Calculated properties

With r²SCAN+rVV10, we obtain for NH₃ adsorbed on hydroxylated monoclinic HfO₂(1̄11), with 2.3 terminal OH, 2.3 bridging OH and 2.3 H₂O per nm² (molecular adsorption, coverage 0.76 nm⁻²) a surface distortion energy of 0.23 eV, a deformation energy of the adsorbate of 0.01 eV, a ΔE_int of the deformed adsorbate and slab of -1.44 eV, a nonlocal dispersion contribution to the adsorption energy of -0.17 eV, an adsorption-induced change in zero-point energy of 0.12 eV and a highest harmonic ν̃ of the adsorbate of 3576 cm⁻¹.